Formula	Symmetry	System	Functional	Remark	Substitution energy E_sub [eV]
LaLuSc2O6	Imm2	Cl-for-O substitution (ClO) (site 3 of 3), 1 in 18	HSE06 hybrid DFT	doubtful: it includes the strain energy of another functional's geometry	5.4
mcbirneyite (copper(II) orthovanadate)	-	C-for-O substitution (C_O) (site 2 of 4), 1 in 16	HSE06 hybrid DFT	doubtful: it includes the strain energy of another functional's geometry	5.1
Ti2ZnSb3	P-4m2	In-for-Zn substitution (InZn), 1 in 4	r2SCAN meta-GGA	-	0.4
HfSnS3Se	P-1	Cl-for-S substitution (ClS) (site 1 of 3), 1 in 12	r2SCAN+D3(BJ)	-	-0.1
chalcopyrite copper aluminium ditelluride	-	Cd-for-Cu substitution (CdCu), 1 in 8	r2SCAN meta-GGA	-	1.2
BaPtZn	P63/mmc	Sr-for-Ba substitution (SrBa), 1 in 8	HSE06 hybrid DFT	-	0.0
AgCuSn	F-43m	Pb substituting for Ag, 1 in 8	DFT (PBEsol)	-	0.2
RbI3 (rubidium triiodide)	Pnma	Cs-for-Rb substitution (CsRb), 1 in 8	r2SCAN+D3(BJ)	-	-0.2
SnSi2	P2/m	N-for-Si substitution (NSi) (site 2 of 4), 1 in 16	DFT-LDA	doubtful: it includes the strain energy of another functional's geometry	0.2
tetragonal SiS2	I-42d	Mn substituting for Si, 1 in 8	BLYP	doubtful: it includes the strain energy of another functional's geometry	1.1
CrPO5	Cc	vanadium-for-Cr substitution, 1 in 4	HSE06 hybrid DFT	-	-2.9
In2Al6AsSb7	P3m1	Cd-for-In substitution (CdIn) (next to 3 As and 1 Sb), 1 in 6	r2SCAN+rVV10	-	0.7
Mg3Pt12Ge	P4/mmm	Cd substituting for Mg (site 1 of 2), 1 in 6	DFT-LDA	doubtful: it includes the strain energy of another functional's geometry	1.8
Ti3ZnC2 MAX phase	-	Hf-for-Ti substitution (HfTi) (3-fold site), 1 in 24	SevenNet-0 (machine-learned potential)	-	0.3
wurtzite magnesium selenide	P63mc	Bi-for-Se substitution (BiSe), 1 in 36	r2SCAN meta-GGA	-	4.2
ZrS (zirconium monosulfide)	P4/nmm	P-for-S substitution (PS), 1 in 16	MACE-MPA-0 (machine-learned potential)	-	0.4
CsCl-type ruthenium monosilicide	-	Ag-for-Ru substitution (AgRu), 1 in 16	HSE06 hybrid DFT	-	4.9
Ti3Nb3Ge4	C2	Sb-for-Ge substitution (SbGe) (site 2 of 3), 1 in 12	vdW-DF3-opt1	doubtful: it includes the strain energy of another functional's geometry	1.4
Ga4AlN5	Imm2	C-for-N substitution (CN) (next to 4 Ga), 1 in 25	MACE-MPA-0+D3(BJ) (machine-learned potential)	-	2.9
hexagonal bismuth orthophosphate	P3121	Si-for-P substitution (SiP), 1 in 6	HSE06 hybrid DFT	doubtful: it includes the strain energy of another functional's geometry	2.0
InGa3P2As2	P-4m2	N-for-P substitution (NP), 1 in 8	r2SCAN meta-GGA	-	1.5
Sc5SiS4	I4/m	Al-for-Si substitution (AlSi), 1 in 4	HSE06 hybrid DFT	doubtful: it includes the strain energy of another functional's geometry	1.7
Sc3VO7	C2221	Mo-for-vanadium substitution (Mo_V), 1 in 4	r2SCAN+rVV10	-	1.7
InGa4P3As2	I-4m2	Se substituting for As, 1 in 6	r2SCAN+rVV10	-	0.6
Cu3Au-type PtCu3	-	Ag-for-Pt substitution (AgPt), 1 in 8	r2SCAN meta-GGA	-	0.8
Ca2NiZn7	C222	Ag-for-Zn substitution (AgZn) (site 2 of 5), 1 in 21	PET-OMat-S (machine-learned potential)	-	0.0
BaInAuGe2	I4mm	Sn-for-Ge substitution (SnGe), 1 in 10	DFT (PBEsol)	-	-0.1
Cu2InGaS4	I-42m	Ag-for-Cu substitution (AgCu), 1 in 8	mBEEF	doubtful: it includes the strain energy of another functional's geometry	0.3
Ag2GaGeTe4	I-4	Fe substituting for Ga, 1 in 4	r2SCAN+rVV10	doubtful: it includes the strain energy of another functional's geometry	0.3
Ni3GeS4	I-42m	Al-for-Ni substitution (AlNi) (site 1 of 2), 1 in 12	r2SCAN meta-GGA	doubtful: it includes the strain energy of another functional's geometry	-1.1
CdIn2O4	I41/amd	Tl substituting for Cd, 1 in 4	PET-OMat-S (machine-learned potential)	-	1.2
Sn2Si6C7Ge	Cm	N substituting for C (site 2 of 7), 1 in 14	r2SCAN+SOC	doubtful: it includes the strain energy of another functional's geometry	0.0